First-principles data

ωB97X-D3(BJ) predicts that the pre-reaction complex of the gas-phase protonolysis WOF₄ + (CH₃)₃CNH₂ → WO((CH₃)₃CNH)F₃ + HF (multiplicity = 1) has a H-F internuclear distance for the bond formed in going from reactants to products of 2.57 Å and a H-F Mayer bond order (bond formed by the reaction) of 0.00.

ωB97X-D3(BJ) gives the post-reaction complex of the gas-phase protolysis PtF₆ + CH₃SH → Pt(CH₃S)F₅ + HF (triplet multiplicity) a H-F internuclear distance for the bond formed in going from reactants to products of 0.95 Å and a H-F Mayer bond order (bond formed by the reaction) of 0.89.

ωB97X-D3(BJ) gives the pre-reaction complex of the gas-phase protolysis HfF₄ + CH₃C(O)OH → Hf(CH₃C(O)O)F₃ + HF (multiplicity = 1) a H-F internuclear distance for the bond formed in going from reactants to products of 1.63 Å and a H-F Mayer bond order (bond formed by the reaction) of 0.11.